Computed values

- BaGaGe [P-6m2]: r2SCAN+D3(BJ) (remark: doubtful: it includes the strain energy of another functional's geometry) mixing energy relative to BaGa2 and BaGe2 in the P6/mmm structure -88.49 meV atom⁻¹
- Ba4GaGe7 [P-6m2]: HISS+SOC (remark: doubtful: the cell and its end members may not have kept one structure) mixing energy relative to BaGa2 and BaGe2 in the P6/mmm structure -23.69 meV atom⁻¹